Simulation summary

Q: What does DFT (PBEsol) give for Ge3Si in P-6m2 (remark: doubtful: the gap is so narrow that the bands may be crossed or inverted)?
A: The theoretical E_gap is 0.11 eV.

Task: estimate the DFT (PBEsol) result for SrPbTi₂O₆ in #121.
Answer: theoretical E_gap 1.86 eV
Experimentally, Pb0.5Sr0.5TiO3 (alloy) has an optical gap of 3.55 eV (film).

Task: estimate the rev-vdW-DF2 result for rock-salt titanium(III) nitride in #225 (+0.75% uniaxial strain along [111]).
Answer: theoretical E_gap 0.00 eV
Experiment gives unstrained TiN (rock-salt (B1), Fm-3m) a band gap of 0 eV (a metal, no gap).

Task: estimate the DFT (r2SCAN) result for Pb₄C₃Ge in #38 (+2% uniaxial strain along [001]).
Answer: theoretical E_gap 0.00 eV

Q: What does DFT (r2SCAN) give for MgLi6Zn in P4/mmm (on the lattice of MgAg6Zn)?
A: The theoretical E_gap is 0.00 eV.

Task: estimate the GW (G₀W₀@PBEsol) result for ordered Sn₀.₅Ge₀.₅Se in #26.
Answer: theoretical E_gap 0.94 eV

Task: estimate the HSE06@PBE result for ZrO₂ (zirconium(IV) oxide) in #137 (+3.6% biaxial strain in the (001) plane, other dimensions held).
Answer: theoretical E_gap 5.46 eV
Experiment gives unstrained ZrO2 (tetragonal, P42/nmc) a band gap of 5.8 eV.

Q: What does DFT (r2SCAN) give for AcN (actinium mononitride) in #186 (+0.75% biaxial strain in the (0001) plane)?
A: The theoretical E_gap is 0.35 eV.

Task: estimate the HSE06@PBE result for a 2D sheet of SnGeSb₄Te₈.
Answer: theoretical E_gap 0.47 eV

Task: estimate the PBE0@PBE result for WMo3S8 in P-6m2.
Answer: theoretical E_gap 2.04 eV

Task: estimate the WC result for MoIrSiGe in #25 (at 3 GPa).
Answer: theoretical E_gap 0.00 eV

Task: estimate the DFT (r2SCAN) result for PtCu in #187.
Answer: theoretical E_gap 0.00 eV